Si point defect in the Al₄₃Ga₅N₄₈ host; HSE (32% exact exchange); energy over the unstrained binaries: 4 meV per cation
C in strained Al₁₇Ga₃₁N₄₈ (ε = −0.5%); HSE (32% exact exchange); energy over the unstrained binaries: 15 meV per cation
C in strained Al₁₅Ga₃₃N₄₈ (ε = +2%); HSE (32% exact exchange); energy over the unstrained binaries: 12 meV per cation
Ge in Al45Ga1B2N48; HSE (32% exact exchange); energy over the unstrained binaries: 72 meV per cation